First-principles data

## alpha-lithia
r²SCAN results
lowest zone-center optical phonon frequency (negative if imaginary): 459.3 1/cm

## ScZnIn (F-43m)
r²SCAN results
formation energy: -0.43 eV atom⁻¹

## orthorhombic ZnSiPAs (I2₁2₁2₁)
GGA-PBEsol results
remark: doubtful
static k value: 13.4

## cubic VMo₃ (Fm3̄m)
PET-OMAD-S (machine-learned potential) results
volume per atom: 14.7 Å³/atom

## orthorhombic In₂Ga₄AlP₇ (Imm2)
AM05 results
calculated min. direct gap: 1.325 eV

## rhombohedral ZnGePAs (R3m), at 2 GPa
LDA results
calculated bandgap: 0.00 eV

## Sn7C (Pm)
r²SCAN results
remark: without LO-TO splitting
highest Γ-point phonon frequency: 523 1/cm

## tetragonal HfNbO₄ (I4̄m2), at 16 GPa
MACE-MPA-0 (machine-learned potential) results
volume per atom: 12.4 Å³/atom